Computed values

We ran r²SCAN on a (10-12)-oriented Mg2Cu3Si surface (space group P63/mmc, No. 194) (remark: on (10−12), C next to Cu, O to Mg) and found that its DFT-r2SCAN reaction barrier for CO2 dissociation from the adsorbed molecular precursor is 1.05 eV and its ETS for CO2 dissociation in r2SCAN is -0.05 eV. We ran r²SCAN on the (110) surface of Heusler LiAg2Sn (space group Fm-3m) (remark: on (110), nearest to Li) and found that its DFT-r2SCAN reaction barrier for CO2 dissociation from the adsorbed molecular precursor is 1.30 eV, its r2SCAN CO2(g) dissociative chemisorption barrier is 1.044 eV, its r²SCAN co-adsorption energy of adjacent CO2 fragments is 0.87 eV and its ETS for CO2 dissociation in r2SCAN is 1.04 eV. When a (211)-oriented Ti6InBi surface (space group Pm-3, No. 200) is calculated with r²SCAN (remark: on (211), next to Ti), the DFT-r2SCAN reaction barrier for CO2 dissociation from the adsorbed molecular precursor is 0.19 eV, the r²SCAN co-adsorption energy of adjacent CO2 fragments is -5.92 eV and the ETS for CO2 dissociation in r2SCAN is -3.77 eV. When a (112)-oriented TaW2B4 surface (space group Immm, No. 71) is calculated with r²SCAN (remark: on (112), next to W), the DFT-r2SCAN reaction barrier for CO2 dissociation from the adsorbed molecular precursor is 1.05 eV, the r²SCAN co-adsorption energy of adjacent CO2 fragments is -1.25 eV and the ETS for CO2 dissociation in r2SCAN is 0.09 eV. We ran r²SCAN on a (100)-oriented Ca2Ni21B6 surface (space group Fm-3m, No. 225) (remark: on (100), C next to Ni, O to Ca and Ni) and found that its DFT-r2SCAN reaction barrier for CO2 dissociation from the adsorbed molecular precursor is 0.30 eV and its ETS for CO2 dissociation in r2SCAN is -1.60 eV. When a (20-1)-oriented Hf2Sb3Te surface (space group Cm, No. 8) is calculated with r²SCAN (remark: on the Sb side of (20−1), next to Hf), the DFT-r2SCAN reaction barrier for CO2 dissociation from the adsorbed molecular precursor is 1.14 eV, the r2SCAN CO2(g) dissociative chemisorption barrier is 0.521 eV and the ETS for CO2 dissociation in r2SCAN is 0.52 eV. We ran r²SCAN on a (10-11)-oriented Chevrel phase CdMo6Se8 surface (remark: on (10−11), C next to Cd, O to Mo) and found that its DFT-r2SCAN reaction barrier for CO2 dissociation from the adsorbed molecular precursor is 1.97 eV, its r2SCAN CO2(g) dissociative chemisorption barrier is 1.608 eV and its ETS for CO2 dissociation in r2SCAN is 1.61 eV. We ran r²SCAN on the (111) surface of InSn4Bi (space group C2/m) (remark: on (111), C next to In, O to In and Sn) and found that its DFT-r2SCAN reaction barrier for CO2 dissociation from the adsorbed molecular precursor is 1.70 eV, its r2SCAN CO2(g) dissociative chemisorption barrier is 1.652 eV and its ETS for CO2 dissociation in r2SCAN is 1.65 eV. When a (010)-oriented Ba3Pd2Bi3 surface (space group Cmcm, No. 63) is calculated with r²SCAN (remark: on (010), C next to Ba, O to Ba and Bi), the DFT-r2SCAN reaction barrier for CO2 dissociation from the adsorbed molecular precursor is 1.96 eV, the r2SCAN CO2(g) dissociative chemisorption barrier is 0.594 eV, the r²SCAN co-adsorption energy of adjacent CO2 fragments is -0.23 eV and the ETS for CO2 dissociation in r2SCAN is 0.59 eV. We ran r²SCAN on a (110)-oriented B2 RhGa surface (space group Pm-3m, No. 221) (remark: on (110), C next to Rh, O to Ga and Rh) and found that its DFT-r2SCAN reaction barrier for CO2 dissociation from the adsorbed molecular precursor is 1.02 eV, its r2SCAN CO2(g) dissociative chemisorption barrier is 0.926 eV, its r²SCAN co-adsorption energy of adjacent CO2 fragments is -0.21 eV and its ETS for CO2 dissociation in r2SCAN is 0.93 eV. We ran r²SCAN on a (100)-oriented LiCuGa2Te4 surface (space group I-4, No. 82) (remark: on (100), C next to Cu, O to Li and Te) and found that its DFT-r2SCAN reaction barrier for CO2 dissociation from the adsorbed molecular precursor is 2.15 eV, its r2SCAN CO2(g) dissociative chemisorption barrier is 1.712 eV, its r²SCAN co-adsorption energy of adjacent CO2 fragments is 1.26 eV and its ETS for CO2 dissociation in r2SCAN is 1.71 eV. We ran r²SCAN on a (001)-oriented CaRu2As2 surface (space group I4/mmm, No. 139) (remark: on (001), C nearest to As, O to As and Ca) and found that its DFT-r2SCAN reaction barrier for CO2 dissociation from the adsorbed molecular precursor is 2.15 eV, its r2SCAN CO2(g) dissociative chemisorption barrier is 0.694 eV and its ETS for CO2 dissociation in r2SCAN is 0.69 eV. We ran r²SCAN on the (010) surface of Sc5GeS5 (space group C2/m) (remark: on (010), C next to Sc, O to Ge and Sc) and found that its DFT-r2SCAN reaction barrier for CO2 dissociation from the adsorbed molecular precursor is 1.55 eV, its r2SCAN CO2(g) dissociative chemisorption barrier is 0.49 eV, its r²SCAN co-adsorption energy of adjacent CO2 fragments is -0.05 eV and its ETS for CO2 dissociation in r2SCAN is 0.49 eV. When the (100) surface of ZrNi4Sn (space group F-43m) is calculated with r²SCAN (remark: on (100), C next to Ni and Zr, O to Zr), the DFT-r2SCAN reaction barrier for CO2 dissociation from the adsorbed molecular precursor is 0.79 eV and the ETS for CO2 dissociation in r2SCAN is -0.71 eV.